Calculated properties

Calculations on Ti₂Se₃ [R-3c, rhombohedral] with BLYP yield a D(E) averaged from about 0.2 eV below to about 0.2 eV above E_F of 0.767 states/eV per atom. Calculations on Ag₃Zn [I4/mmm, tetragonal] with r2SCAN yield a D(E) averaged from about 0.2 eV below to about 0.2 eV above E_F of 0.262 states/eV per atom and a ⟨v_F⟩ of 14.01 10⁵ m/s. With TM, we obtain for Y₃AsTe₂ [P-3m1, trigonal] (biaxial ε_∥ = +1.5%, (0001) plane) a D(E) averaged from about 0.2 eV below to about 0.2 eV above E_F of 0.447 states/eV per atom, a strain energy of 3.487 meV atom⁻¹ and a mean in-plane stress σ_∥ (positive = tensile) of 1.350 GPa. Calculations on MgPt₂In [I4/mmm, tetragonal] (biaxial ε_∥ = +1.5%, (001) plane) with LDA yield a D(E) averaged from about 0.2 eV below to about 0.2 eV above E_F of 0.311 states/eV per atom, a ⟨v_F⟩ of 8.296 10⁵ m/s, a strain energy of 4.769 meV atom⁻¹ and a mean in-plane stress σ_∥ (positive = tensile) of 2.979 GPa.